Calculated properties

Compound & Space group & System & Functional & Remark & Defect formation energy [eV] \\
\hline
La$_2$Zn$_2$In$_3$ & P2$_1$/m & neutral vacant La site (Va$_\text{La}$) (12-fold site), 28-atom simulation cell, with respect to the elemental phases & DFT-PBEsol & - & 3.58 \\
RuIr$_2$Co & I-4m2 & neutral vacant Ir site (Va$_\text{Ir}$) (site 1 of 2), 32-atom simulation cell, with respect to the elemental phases & BLYP & doubtful: it includes the strain energy of another functional's geometry & 1.21 \\
CdHgS$_2$ & I-42d & neutral Cu in an interstitial position (Cu$_\text{i}$), 32-atom simulation cell, with respect to the elemental phases & r2SCAN+D3(BJ)+SOC & doubtful: it includes the strain energy of another functional's geometry & 1.34 \\
PtBr$_2$I$_2$ & P-1 & neutral vacant I site (Va$_\text{I}$) (site 1 of 2), 30-atom simulation cell, with respect to the elemental phases & rVV10 & - & 2.03 \\
CoNi$_4$Cu$_3$ & P2/m & neutral vacant Ni site (Va$_\text{Ni}$) (next to 4 Co, 2 Cu and 6 Ni), 32-atom simulation cell, with respect to the elemental phases & SevenNet-l3i5 (machine-learned potential) & - & 1.46 \\
In6P2AsSb3 & Pm & neutral Sb vacancy (site 3 of 3), 24-atom cell, from the pure elements & DFT (r2SCAN) & - & 2.18 \\
Ru$_3$CoNi$_2$Al$_6$ & I4/mmm & neutral vacant Ni site (Va$_\text{Ni}$), 24-atom simulation cell, with respect to the elemental phases & r2SCAN-L & doubtful: it includes the strain energy of another functional's geometry & 1.70 \\
Cd$_5$S$_3$Se$_2$ & Immm & neutral vacant Se site (Va$_\text{Se}$), 30-atom simulation cell, with respect to the elemental phases & PET-OMat-S+D3(BJ) (machine-learned potential) & - & 2.24 \\
CdZn7S6Te2 & P3m1 & neutral S vacancy (site 6 of 6), 48-atom cell, from the pure elements & vdW-DF2 & doubtful: it includes the strain energy of another functional's geometry & 2.80 \\
HfSnTe4 & Cmc21, #36 & neutral Sn-site vacancy (VSn), 36-atom cell, chemical potentials of the pure elements & r2SCAN+D3(BJ) & doubtful & 1.74 \\
Ti$_2$V$_2$GeSi & P4mm & neutral vacant Ti site (Va$_\text{Ti}$) (next to 1 Ge and 4 Si), 24-atom simulation cell, with respect to the elemental phases & DFT-PBEsol & - & 4.14 \\
MnFe2PtNi12 & I4/mmm & neutral Mn-on-Ni antisite (next to 4 Fe and 8 Ni), 32-atom cell, from the pure elements & SevenNet-0 (machine-learned potential) & - & 0.08 \\
Pd$_2$Au$_3$In & Fddd & neutral vacant In site (Va$_\text{In}$), 36-atom simulation cell, with respect to the elemental phases & GAM & doubtful: it includes the strain energy of another functional's geometry & 1.91 \\
CsClF$_2$ & R-3m & neutral vacant F site (Va$_\text{F}$), 32-atom simulation cell, with respect to the elemental phases & DFT-PBEsol & - & 2.39 \\
Ti$_3$Nb$_2$Al$_2$C$_3$ & R-3m & neutral interstitial C (C$_\text{i}$), 40-atom simulation cell, with respect to the elemental phases & hybrid DFT (HSE06) & doubtful: it includes the strain energy of another functional's geometry & 1.51 \\
Fe$_2$RhAu & P4/mmm & neutral antisite Fe on the Rh sublattice (Fe$_\text{Rh}$), 32-atom simulation cell, with respect to the elemental phases & hybrid DFT (HSE06) & doubtful: it includes the strain energy of another functional's geometry & 0.80 \\